LC-ωPBE-D3(BJ)/SMD//B3LYP-D4 with no outer waters run on aqueous-phase ligand exchange [Co(H₂O)₆]²⁺ + C₄H₂O₄²⁻ → [Co(C₄H₂O₄)(H₂O)₅] + H₂O, ligand, in any protonation state: maleate (remark: the same calculation in ωB97M-V/SMD missed its lab check; the method's mean absolute error on like measurements is 8.8 log units) finished: log K for binding at 25 °C = 10.5
ωB97M-V/SMD//B3LYP-D4 with 12 explicit outer waters run on reaction [Ru(CH₃N₅)(OH)(H₂O)₄]²⁺ + CH₂N₅⁻ ⇌ [Ru(CH₃N₅)₂(OH)₂(H₂O)₂]⁺ + H₂O in aqueous solution, ligand, in any protonation state: 5-aminotetrazolate (remark: this method missed its lab check; the method's mean absolute error on like measurements is 1.8 log units) finished: log K for binding at 25 °C = 7.1, standard Gibbs free energy of reaction at 25 °C = -40.3 kJ mol⁻¹
PBE0-D3(BJ)/SMD//B3LYP-D4 with 12 explicit outer waters run on the aqueous equilibrium [In(H2O)6]³⁺ + C4H4NO2⁻ ⇌ [In(C4H4NO2)(H2O)5]²⁺ + H2O, ligand, in any protonation state: succinimidate (remark: the same calculation in ωB97M-V/SMD missed its lab check; the method's mean absolute error on like measurements is 2.2 log units; a structure keeps a stray imaginary mode) finished: log K for binding at 25 °C = 10.8
r²SCAN-D4/SMD//B3LYP-D4 with 12 explicit outer waters run on reaction [Mg(H₂O)₆]²⁺ + C₃H₂O₄²⁻ ⇌ [Mg(C₃H₂O₄)(H₂O)₄] + 2 H₂O in aqueous solution, ligand, in any protonation state: malonate (remark: the same calculation in ωB97M-V/SMD missed its lab check; the method's mean absolute error on like measurements is 1.9 log units) finished: log K for binding at 25 °C = 3.4